{"formula": "PbFeO4", "sg": "P2/c, No. 13", "xc": "r2SCAN+U", "enthalpy of formation [eV atom⁻¹]": -1.12}